Calculations on the reaction Si-O + H2 → Si-H + H-O of one molecule with one Si-O bond in amorphous SiO2 of ordinary density, built by bond switching (mean over 3 typical bonds) with r2SCAN+rVV10 (remark: barely checked against measurements; the glass is a bond-switching model; probably about 0.2 eV too low, to judge by coupled cluster on molecules) yield an energy of the transition state with respect to the separated reactants (free molecule and glass) of 2.68 eV and a reaction barrier measured from the molecule's most stable state beside the bond of 2.70 eV.
Calculations on P-4m2 Si₃Ge doped with 1.5×10²¹ cm⁻³ Pb (4.17% of the Si sites) (ordered alloy, charge-neutral dopants repeated periodically, Si_2Ge_2-coordinated site, cell at the pristine-host r2SCAN lattice, site symmetry mm2 (C2v), spin-orbit omitted) with LAK on r2SCAN geometries (remark: not checked against measurements; another form is close in energy, and other methods may prefer it) yield a conduction-band velocity normalised to the undoped value, after correction for supercell folding, at the energy to which one electron per dopant would fill the band of 1, a spectral weight of the unfolded conduction band at the level corresponding to one electron per dopant of 95 %, a Pb character of the CB (at EF for 1 e⁻ per dopant) of 4.4 % and a wavefunction weight of the undoped conduction band on the replaced atom, at the nominal Fermi level for one electron per impurity atom of 3.0 %.
With r2SCAN+rVV10, we obtain for an (010)-oriented 180° domain boundary in polar orthorhombic Hf₀.₈₀₆Ce₀.₁₉₄O₂, space group Pca2_1 (tetragonal distortion pattern preserved across the wall, polar layers aligned, single random configuration of 216 sites) an a (single domain) of 5.291 Å, a lattice constant b (of a single domain) of 5.107 Å and a c (single domain) of 5.140 Å.
Calculations on a Zn atom (neighbours O at 1.96, 2.06, 2.09 and 2.23 Å; nearest metal Zn at 2.72 Å; 5.21 Å from the defect) at an O vacancy holding one H (charge 0; as H on metal; the missing O was bonded to 2 Ga and 1 Zn; nearest metals Zn at 1.6 Å, Ga at 2.0 Å, Ga at 2.6 Å, Ga at 3.2 Å and Zn at 3.2 Å) in amorphous oxide of Ga and Zn in the atomic ratio 1:2 with HSE06 on r2SCAN geometries (remark: not checked against measurements; a learned potential made the glass; it may ionize in a larger cell; the isotropic part lacks core polarization; this form is never the stable one in HSE06) yield an a_iso(⁶⁷Zn) of 155 MHz, a smallest-magnitude principal value of the ⁶⁷Zn hyperfine tensor of 144 MHz, an intermediate-magnitude ⁶⁷Zn A-tensor principal component of 147 MHz and a principal ⁶⁷Zn HFCC (largest in magnitude) of 173 MHz.
With rev-vdW-DF2, we obtain for Al(CH₃)Cl* → Al(CH₃)* + Cl* on Al/Cu-terminated η2-CuAl(001) (axes b < c < a) (remark: this method puts whole depositions too far uphill) a reaction energy E_rxn, non-interacting separate adsorbates of 0.11 eV.
With HSE, we obtain for vanadium (V, which isn't a vacancy) on Si's site next to a vacancy of C in 4H-SiC (P63mc) (4H polytype, charge +1, spin 1, on the hexagonal site of C and the hexagonal site of Si, about C3v symmetry, nucleus: Si with 3 C at 1.86 Å, 2.95 Å from the atom with the most spin, mean of 3 alike) (remark: the isotropic part lacks core polarization) an isotropic hyperfine constant a(²⁹Si) of 2.65 MHz and an anisotropic ²⁹Si hyperfine constant b (A∥ = a + 2b) of -1.91 MHz.
With r²SCAN, we obtain for an In atom (bonded to 6 O at 2.14 to 2.29 Å) in amorphous In2O3 (defect-free, quenched sample 6) (remark: such values missed their lab check, which had only other elements; a learned potential made the glass) a C_Q(¹¹⁵In) of 125 MHz and a quadrupolar asymmetry of 0.66.
With r²SCAN, we obtain for an O atom (bonded to 1 In and 3 Ga; 2.90 Å from the defect) at an O vacancy holding one H (charge +1; as H on metal; the missing O was bonded to 2 In and 2 Ga; nearest metals Ga at 1.8 Å, In at 2.2 Å, Ga at 2.3 Å, In at 2.4 Å and Ga at 3.4 Å) in amorphous oxide of In and Ga in the atomic ratio 2:1 (remark: not checked against measurements; a learned potential made the glass; the structure isn't a minimum in HSE06; without the cell's charged background, about 0.2 eV higher per unit of positive charge; with the core hole its sign may differ) an initial-state O 1s core-level binding energy shift relative to the O average in the defect-free film of 0.05 eV and a defect-induced initial-state shift in the O 1s binding energy of the same atom of 0.05 eV.
Calculations on a stepped Pt(100) surface with a single Mo adatom at a close-packed step with RPBE (remark: the adatom is metastable, as it's lower once it enters or rearranges the surface; functionals disagree on its spin) yield a step-foot site energy referenced to the terrace of -0.253 eV.
Calculations on an O atom (bonded to 1 In and 2 Ga; 3.09 Å from the defect) at an O vacancy holding one H (charge -1; as H on metal; the missing O was bonded to 1 In and 2 Ga; nearest metals In at 1.8 Å, Ga at 2.0 Å, Ga at 2.2 Å, Ga at 3.3 Å and Ga at 3.5 Å) in amorphous In-Ga oxide (In:Ga = 1:5) with r²SCAN (remark: such values missed their lab check; a learned potential made the glass; metals trap two of the electrons, and in HSE06 such forms are almost never as stable as charge +1) yield a ¹⁷O quadrupole coupling constant (C_Q) of 4.15 MHz and a quadrupolar asymmetry of 0.86.
Calculations on the lanthanum-yttrium pair (La_Zr–Y_Zr) in HfZrO₄ (Pc) (polar orthorhombic phase, Hf and Zr in alternate (001) planes, charge -1, spin 1/2, about C1 symmetry, nucleus: O with 1 Hf at 2.06 Å, 1 O at 2.12 Å, 1 Y at 2.23 Å and 1 La at 2.29 Å, with the most spin) with r2SCAN on HSE06 geometries (remark: this charge is never the stable one) yield a quadrupolar coupling constant χ of oxygen-17 of -8.76 MHz and a spin density integrated over the atom's Voronoi cell of 0.510 electrons.
With HSE06 on r2SCAN+rVV10 geometries, we obtain for Sc-doped polar orthorhombic HfO₂ (Pca2₁) with Sc on 12.5% of cation sites and charge-compensating vacancies on 3.12% of O sites ((001) film, +2% biaxial strain, Hf₂₈Sc₄O₆₂ SQS cell, homogeneous polarization switching via Pbcm with O crossing the cation planes) (remark: includes an atom's hop to another site) a theoretical VBM–CBM gap (at the transition state) of 4.98 eV.
With rev-vdW-DF2, we obtain for the reaction Mo(OH)Cl₄* + H* → MoCl₄* + H₂O* on Mo/Si-terminated tetragonal MoSi₂(110) (remark: the saddle is only one stage's, and another may be higher; DFT didn't follow the whole path) a Mo–O distance in the transition state, breaking bond of 2.02 Å, a TS O···H distance (bond formation) of 1.40 Å, a TS imaginary mode frequency with a frozen slab (absolute value) of 1227 1/cm, a net Bader charge on the adsorbate in the activated complex of -1.15 e and a ZPE correction to the forward barrier of -0.06 eV.
Calculations on MoP (P6̄m2) (structure type WC, shear plane (0001), shear direction [11̄00], other σij = 0) with r²SCAN yield a volume strain εV under 19.2% applied shear strain of 3.1 % and a volume strain εV under 21% applied shear strain of 3.6 %.
Calculations on the reaction O(surface) + F2(g) → 2 F(surface) + 1/2 O2(g) on fluorinated TiO₂ anatase (101) carrying 5.2 atop and 5.2 bridging F per square nanometre, after each of 5.2 O per square nanometre was replaced by 2 F (surface area of 1.16 nm² per cell) with rev-vdW-DF2//r2SCAN+rVV10 (remark: not checked against measurements; a rebuilt layer, which a real surface needn't reach) yield a mean differential reaction energy over the range from zero to this coverage of -3.79 eV.
Calculations on ZrCp(NMe2)3 adsorbed on bare β-Ga2O3(010) (non-dissociative adsorption, θ = 0.73 nm⁻²) with r2SCAN+rVV10 (remark: the surface is metastable, as it has a lower form; a bond of the surface opens) yield a slab deformation energy of 2.07 eV, an energy cost of distorting the adsorbate from its free geometry to its adsorbed geometry of 3.09 eV, an interaction energy between the distorted adsorbate and distorted surface of -9.84 eV and a ΔEc,nl on adsorption (nonlocal dispersion term) of -1.03 eV.